DFT results

Task: estimate the r2SCAN+rVV10 result for a neutral sulfur vacancy (V_S) in BaSc₂ZrS₆ (C2/m) (S-rich).
Answer: formation enthalpy 4.36 eV

Task: estimate the r2SCAN+U result for a neutral O vacancy in Li2Mg3HfW2O12 (R3) (O-rich).
Answer: formation enthalpy 5.99 eV

Task: estimate the r²SCAN result for a neutral Mg vacancy in MgVO2 (P2/m) (Mg-rich).
Answer: formation enthalpy 1.60 eV

Task: estimate the r²SCAN result for a neutral nitrogen vacancy (V_N) in Mg₄Ti₁₅ReN₂₀ (P4/m) (N-rich).
Answer: formation enthalpy 0.45 eV

Q: What does r²SCAN give for a neutral tungsten vacancy (V_W) in Y₆WO₁₂ (R3̄) (W-rich)?
A: The formation enthalpy is 15.97 eV.

Task: estimate the r²SCAN result for a neutral nitrogen vacancy (V_N) in Be₄₉C₁₇N₁₀ (F4̄3m) (N-rich).
Answer: formation enthalpy 5.46 eV

Q: What does r²SCAN give for a neutral nitrogen vacancy (V_N) in MgAl₂SiN₄ (Pc) (N-rich)?
A: The formation enthalpy is 5.58 eV.

Q: What does r2SCAN+rVV10 give for a neutral tellurium vacancy (V_Te) in Sb₃AsTe₆ (P2₁/m) (Te-rich)?
A: The formation enthalpy is 1.11 eV.